interstitial F in amorphous InGaZnO4 of low density (5.53 g/cm³), Fermi level at the conduction band minimum, against ½F2
functional: HSE06 (relaxed in HSE06)
remark: a learned potential made the glass; not checked against measurements
σ(E_f) over sites, q = -1: 0.29 eV